First-principles data

r2SCAN meta-GGA gives B2 BePd a density of states within about 0.2 eV of the Fermi level of 0.397 states/eV per atom, a mean Fermi velocity of 6.252 10⁵ m/s and a melting point of 1570 K. As measured, it has a melting point of 1465 °C.